{"compound": "vacuum-separated Hf0.5Zr0.5O2 (001) slab containing 6 cation layers and constructed from the monoclinic structure (space group P21/c)", "system": "Hf and Zr in alternate planes, 2×1 cell, bare, doped with 2 Sm for Hf and 1 O vacancy per 53 Å² cell, dopants in the outermost cation layer at the face with the lower vacuum level before doping", "method": "r2SCAN+rVV10", "remark": "not checked against measurements", "average effective coordination number of Sm": 4.65, "average Sm bond length [Å]": 2.276, "mean QTAIM charge of Sm [e]": 2.10, "minimum Sm–Sm separation [Å]": 4.33, "distance from the O vacancy to the nearest Sm atom [Å]": 2.21, "mean per-bond change in bond vector at large distances from the dopants [Å]": 0.03}